At the DFT-PBE level, BaSrHf2O6 (P4/mmm) (+2% [110] uniaxial strain) shows a strain energy per atom of 4.051 meV/atom and a uniaxial stress (tension positive) of 4.582 GPa.

At the PET-OMat-S (machine-learned potential) level, La3Ta2N3O4 (I-4m2) (-1.5% [110] uniaxial strain) shows a strain energy per atom of 1.381 meV/atom and a uniaxial stress (tension positive) of -2.034 GPa.